Calculated properties

Crystal & Symmetry & Functional & Density [g/cm³] & Energy above competing phases [meV/atom] & Cohesive energy [eV/atom] & States at Fermi level [per eV per atom] \\
\hline
Zr6Co16Ge7 & Fm-3m & r2SCAN meta-GGA & 8.56 & 37 & 5.12 & 0.40 \\